First-principles data

r2SCAN with HSE06 band edges run on ordered Sc0.125Al0.875N (No. 8), erbium dopant on a scandium site, an ordered alloy finished: highest stable charge = 1 e, lowest stable charge = 0.00 e
r2SCAN with HSE06 band edges run on ordered Ga0.75Al0.25P (No. 215), interstitial silver atom, an ordered alloy (remark: a lower state may be missing) finished: highest stable charge = 1 e, lowest stable charge = -1 e
DD-RSH-CAM run on ordered Hf0.5Zr0.5O2 (No. 4), rhodium dopant on a zirconium site, an ordered alloy (remark: the carriers may be the host's own; a charge may not be stable; a further charge may be stable) finished: highest stable charge = 3 e
DD-RSH-CAM run on ordered AlSb0.5As0.5 (No. 115), titanium dopant on an aluminum site, an ordered alloy (remark: a charge may not be stable; this method missed its lab check) finished: highest stable charge = 1 e